First-principles data

formula	symmetry	functional	result
KNaCu2F6	P2/m	r²SCAN	E_form -2.32 eV/atom
BaRe2P2	I4/mmm	PBEsol, harmonic	lowest non-acoustic phonon frequency at Γ using the PBEsol functional (negative values denote imaginary modes) 77 cm⁻¹; ω_max(Γ) (PBEsol, no NAC) 364 cm⁻¹; lowest cell-doubling zone-boundary phonon frequency from PBEsol (imaginary frequencies given as negative) 39 cm⁻¹; PBEsol frequency of the most unstable phonon mode (negative, or 0 if no mode is unstable) 0 cm⁻¹; ω_max (PBEsol phonons) 374 cm⁻¹; centroid of the PBEsol phonon density of states 197 cm⁻¹